First-principles data

Q: What does harmonic transition-state theory on r²SCAN+rVV10//rev-vdW-DF2 give for the reaction MoO(EtCp)* → Mo(EtCp)* + O* on Mo(110) (remark: the same calculation in rev-vdW-DF2 missed its lab check on barriers; an adsorbate's ring lies on the surface, and has nearly left its metal)?
A: The log10 of the backward rate constant in s⁻¹ (300 °C, per site at unit coverages) is 5.1.